compound	case	method	Bader charge of Ru (ground state) [e]	Bader charge of Ru (with the core hole, counting its charge) [e]
bare Ru(0001)	surface Ru atom (bonded to 9 Ru, and to N of the adsorbate; level with the adsorbate-free surface's top heavy atom) beside intact adsorbed 1,2,4-triazole, coverage 0.99 per nm²	r²SCAN on r²SCAN+rVV10 geometries	0.12	-0.17